Calculated properties

Sb$_2$Al$_2$P$_3$As (space group P3m1); PET-OMat-S (machine-learned potential); E$_f$: -0.07 eV/atom
Si$_2$As$_2$O (space group Cmc2$_1$); revTPSS (remark: doubtful: it includes the strain energy of another functional's geometry); E$_f$: -0.69 eV/atom
LiCu$_2$P$_2$ (space group I4/mmm); r²SCAN+rVV10; E$_f$: -0.38 eV/atom
PtRh (space group R$\bar{3}$m); DFT-PBEsol; E$_f$: 0.00 eV/atom
TiNbAl2 (space group I4/mmm); DFT-PBEsol; E$_f$: -0.39 eV/atom
KTlO$_2$ (space group R$\bar{3}$m); DFT-PBEsol; E$_f$: -1.13 eV/atom
PtCu (space group P6$_3$/mmc); vdW-DF2; E$_f$: 0.21 eV/atom
cubic antiperovskite Sr$_3$NSb; DFT-PBE; E$_f$: -0.93 eV/atom
Ti$_4$V$_2$CN (space group P$\bar{3}$m1); DFT (r2SCAN); E$_f$: -0.66 eV/atom
TiHfC$_2$ (space group I4$_1$/amd); PET-OMAD-S (machine-learned potential); E$_f$: -0.92 eV/atom
VZr$_2$CN$_2$ (space group I4mm); DFT-PBEsol; E$_f$: -1.28 eV/atom
TiSi$_3$C$_4$ (space group P$\bar{4}$m2); PET-OMat-S (machine-learned potential); E$_f$: -0.15 eV/atom
Mg$_4$AgPd$_3$Sb$_4$ (space group P$\bar{4}$3m); DFT-PBEsol; E$_f$: -0.54 eV/atom
D022 TiAl3 (space group I4/mmm); DFT-PBE; E$_f$: -0.41 eV/atom; vs experimental value: formation enthalpy = -0.369 eV/atom
CoTi$_3$ (space group P4/mmm); DFT-PBEsol; E$_f$: -0.21 eV/atom
L21 ScPd$_2$Al; DFT-PBEsol; E$_f$: -0.95 eV/atom
Li$_4$SeS (space group R$\bar{3}$m), (2,2) superlattice; DFT-PBEsol; E$_f$: -1.30 eV/atom
GePbC2 (space group P-4m2); DFT (LDA); E$_f$: 0.97 eV/atom
Al3GaAs4 (space group P-43m); DFT-PBE; E$_f$: -0.45 eV/atom
NbTaN$_2$ (space group P$\bar{3}$m1); DFT-PBEsol; E$_f$: -1.16 eV/atom
TaNbIr$_6$ (space group Fm$\bar{3}$m); SCAN; E$_f$: -0.76 eV/atom
Ca$_2$N (dicalcium nitride) (space group R$\bar{3}$m); WC (remark: doubtful: it includes the strain energy of another functional's geometry); E$_f$: -1.05 eV/atom
AlCo2Ag (space group P4/mmm); DFT-PBE; E$_f$: 0.10 eV/atom
LiSbTe$_2$ (space group R$\bar{3}$m); DFT (LDA); E$_f$: -0.45 eV/atom